DFT results

- Y8HfN11 in P4mm: r2SCAN meta-GGA bulk modulus K 144 GPa
- monoclinic Lu2Ru2Sn in C2/c, no. 15: r2SCAN meta-GGA bulk modulus K 115 GPa
- VO(AsO4) in P21/c: r2SCAN+rVV10 bulk modulus K 37 GPa
- triclinic Mg5Zn14ScO(OH)20F19 in P1, no. 1: r2SCAN meta-GGA bulk modulus K 105 GPa
- triclinic Mg3Ti2O7 in P-1, no. 2: r2SCAN meta-GGA bulk modulus K 97 GPa
- monoclinic Cu3O2(BO3) in P21/c, no. 14: r2SCAN+U+rVV10 bulk modulus K 99 GPa
- monoclinic Y4HfN5 in C2/m, no. 12: r2SCAN meta-GGA bulk modulus K 187 GPa
- Y3Ni2C4I in Amm2: r2SCAN meta-GGA bulk modulus K 88 GPa
- monoclinic Mg7Ti10N18 in C2, no. 5: r2SCAN meta-GGA bulk modulus K 203 GPa
- orthorhombic LaI2Br in Cmcm, no. 63: r2SCAN+rVV10 bulk modulus K 15 GPa
- rhombohedral Lu3ScAl8 in R3m, no. 160: r2SCAN meta-GGA bulk modulus K 92 GPa
- rhombohedral Ga2GeSe2Br2 in R-3m, no. 166: r2SCAN+rVV10 bulk modulus K 26 GPa
- monoclinic K6FeSb5S12 in C2, no. 5: r2SCAN+rVV10 bulk modulus K 20 GPa
- sodalite-type tetracalcium trialuminate: r2SCAN meta-GGA bulk modulus K 101 GPa
- IrTe2 in P-3m1: r2SCAN+rVV10 bulk modulus K 63 GPa; vs observed: bulk modulus = 126 GPa
- triclinic Ag8CdAl6TcF32 in P-1, no. 2: r2SCAN meta-GGA bulk modulus K 52 GPa
- SnV2O7 in Pa-3: r2SCAN+U bulk modulus K 67 GPa
- tetragonal Ag2GaBO4 in I-4, no. 82: r2SCAN meta-GGA bulk modulus K 153 GPa
- hexagonal Ir3Ga in P63/mmc, no. 194: r2SCAN meta-GGA bulk modulus K 299 GPa
- hexagonal Ba2HfTaO6 in P63/mmc, no. 194: r2SCAN meta-GGA bulk modulus K 159 GPa
- tetragonal KZr2OTe2 in P4/mmm, no. 123: r2SCAN+rVV10 bulk modulus K 51 GPa
- tetragonal Zn3BeAl8O16 in P-4m2, no. 115: r2SCAN meta-GGA bulk modulus K 216 GPa
- CsNb5W4Si18N36 in P-6: DFT (PBEsol) bulk modulus K 71 GPa
- cubic Sc7ThN8 in Fm-3m, no. 225: r2SCAN meta-GGA bulk modulus K 202 GPa